First-principles data

1. monoclinic HfO2 (space group P21/c), S on O's site next to S on O's site, charge +1, spin 1/2, on the O site with 3 Hf at a mean 2.08 Å and the O site with 3 Hf at a mean 2.08 Å, about C1 symmetry, nucleus: O with 4 Hf at 2.14 to 2.26 Å, 2.97 Å from the atom with the most spin: HSE06 hybrid DFT (remark: this charge is never the stable one; the sign means little, as η is near 1) quadrupole coupling eQVzz/h of ¹⁷O -0.64 MHz, field-gradient asymmetry η 0.91
2. sapphire (Al2O3), point defect Rh_Al, charge -2, spin 1, about C3 symmetry, nucleus: O with 3 Al at 1.76 to 1.88 Å and 1 Rh at 2.13 Å, 2.13 Å from the atom with the most spin, mean of 3 alike: r2SCAN on HSE06 geometries quadrupole coupling eQVzz/h of ¹⁷O 1.93 MHz, net spin on the atom (in its Voronoi cell) 0.057 electrons
3. monoclinic ZrO2 (space group P2_1/c), (Cl_O–Ge_Zr) defect complex, charge 0, spin 1/2, on the O site with 3 Zr at a mean 2.09 Å, about C1 symmetry, nucleus: O with 3 Zr at 2.13 to 2.28 Å and 1 Ge at 2.16 Å, 2.16 Å from the atom with the most spin: r2SCAN on HSE06 geometries (remark: this charge is never the stable one) quadrupole coupling eQVzz/h of ¹⁷O -2.17 MHz, net spin on the atom (in its Voronoi cell) 0.106 electrons